{"compound": "Sr2MgGe2O7 melilite", "system": "+1% uniaxial deformation along [001], cell otherwise fixed", "method": "rSCAN", "remark": "doubtful", "hole mass (harmonic mean over directions) [m_e]": 6.307}
{"compound": "HfTiO4", "space_group": "Pc", "system": "+0.75% uniaxial strain along [001]", "method": "DFT-r2SCAN", "lattice constant a [Å]": 4.824, "lattice constant b [Å]": 5.316, "lattice constant c [Å]": 5.033, "density [g/cm³]": 7.498, "mean distance to the nearest neighbour [Å]": 1.924, "shortest distance from Hf to its first shell of neighbours [Å]": 2.045, "experimental value": "unstrained HfTiO4 (Pbcn): density 7.21 g/cm³"}